Computed values

compound	symmetry	case	functional	remark	result
Ti2Ru	I4/mmm	(110) surface, slab: large	RPBE	-	adsorption energy of CO by RPBE -2.297 eV
Bi3CeS6(1 0 -1) surface	P21/m, No. 11	-	RPBE	relaxed again to an a axis 8% longer than its try's	adsorption energy of CO by RPBE -0.05 eV
Zr8N5(0 0 1) surface	P-4m2, No. 115	slab: large	RPBE	-	adsorption energy of CO by RPBE -3.073 eV
B2 GaIr(1 1 0) surface	-	slab: large	RPBE	-	adsorption energy of CO by RPBE -1.683 eV
Sn2Pt5(1 1 2) surface	P4/mmm, No. 123	-	RPBE	-	adsorption energy of CO by RPBE -1.71 eV
orthorhombic RuB2(0 0 1) surface	-	slab: large	RPBE	-	adsorption energy of CO by RPBE -1.46 eV
Pd2BiTe2(0001) surface	P63/mmc, No. 194	-	RPBE	-	adsorption energy of CO by RPBE -0.01 eV; adsorption energy of COOH by RPBE 0.58 eV; adsorption energy of CO less that of COOH by RPBE -0.59 eV
Bi3Se4(0001) surface	R-3m, No. 166	-	RPBE	-	adsorption energy of CO by RPBE -0.01 eV; adsorption energy of COOH by RPBE 0.22 eV; adsorption energy of CO less that of COOH by RPBE -0.23 eV
Ba4O3	R-3m	(0001) surface	RPBE	-	adsorption energy of CO by RPBE -0.96 eV
Rh4Ru(0001) surface	R-3m, No. 166	-	RPBE	-	adsorption energy of CO by RPBE -1.674 eV
NbW2B4	Immm	(112) surface	RPBE	-	adsorption energy of CO by RPBE -1.478 eV
PtTl	P63/mmc	(10-10) surface	RPBE	relaxed again to a volume 9% larger than its try's	adsorption energy of CO by RPBE -1.26 eV; adsorption energy of COOH by RPBE -0.19 eV; adsorption energy of CO less that of COOH by RPBE -1.07 eV
B2 MgLi	Pm-3m, No. 221	-	RPBE	−0.38 eV on another face	adsorption energy of CO by RPBE -0.69 eV
SnInSb(01-11) surface	P3m1, No. 156	-	RPBE	relaxed again to a volume 12% larger than its try's	adsorption energy of CO by RPBE -0.02 eV; adsorption energy of COOH by RPBE 0.07 eV; adsorption energy of CO less that of COOH by RPBE -0.09 eV
SnZn2GeAs4(1 0 0) surface	I-4, No. 82	-	RPBE	relaxed again to a volume 9% larger than its try's	adsorption energy of CO by RPBE -0.33 eV; adsorption energy of H2O by RPBE -0.44 eV; adsorption energy of CO less that of H2O by RPBE 0.10 eV
OsRu3(0001) surface	P63/mmc, No. 194	-	RPBE	-	adsorption energy of CO by RPBE -1.895 eV
Pb2TlSe3(0 1 0) surface	Immm, No. 71	-	RPBE	relaxed again to a volume 10% larger than its try's	adsorption energy of CO by RPBE -0.03 eV
AlIr5Mg2B2(1 1 0) surface	P4/mbm, No. 127	-	RPBE	-	adsorption energy of CO by RPBE -1.808 eV
Rh2MgSb(1 1 0) surface	Fm-3m, No. 225	-	RPBE	-	adsorption energy of CO by RPBE -1.30 eV
Ti3N(0001) surface	R-3c, No. 167	slab: large	RPBE	-	adsorption energy of CO by RPBE -2.963 eV
Ga2Pd5Y(1 0 0) surface	I4/mmm, No. 139	-	RPBE	-	adsorption energy of CO by RPBE -0.98 eV
Bi4SbS7	Cm	(001) surface	RPBE	relaxed again to a c axis 14% longer than its try's	adsorption energy of CO by RPBE -0.05 eV
Mo5SrO8(0 1 0) surface	P21/c, No. 14	-	RPBE	-	adsorption energy of CO by RPBE -0.37 eV
In4NiMg	Cmcm, No. 63	slab: large	RPBE	−1.47 eV on another face	adsorption energy of CO by RPBE -0.88 eV